DFT results

HSE run on hexagonal lanthanum(III) oxide (space group P-3m1), (Al_La + Al_La) complex, charge +1, spin 1/2, about C1 symmetry, nucleus: La with 7 O at 2.31 to 2.75 Å, 2.75 Å from the atom with the most spin (remark: the isotropic part lacks core polarization) finished: principal ¹³⁹La hyperfine coupling of smallest magnitude = -29.2 MHz, lanthanum-139 principal hyperfine constant A2 (second largest in magnitude) = -29.3 MHz, eigenvalue of the ¹³⁹La hyperfine interaction tensor with the largest absolute value = 31.5 MHz
HSE run on zirconium orthosilicate (space group I41/amd), (La_Zr + F_O) complex, charge -1, spin 1/2, about Cs symmetry, nucleus: La with 7 O at 2.31 to 2.48 Å and 1 F at 2.54 Å, part of the defect, 3.78 Å from the atom with the most spin (remark: hardly checked against measurements for such a metal; this charge is never the stable one; the isotropic part lacks core polarization) finished: principal ¹³⁹La hyperfine coupling of smallest magnitude = 0.17 MHz, lanthanum-139 principal hyperfine constant A2 (second largest in magnitude) = -0.52 MHz, eigenvalue of the ¹³⁹La hyperfine interaction tensor with the largest absolute value = -0.65 MHz